Calculated properties

Formula  Space group  Functional  K_0 [GPa]
Zr3Mn3Ge2Si  P-62m  r2SCAN  124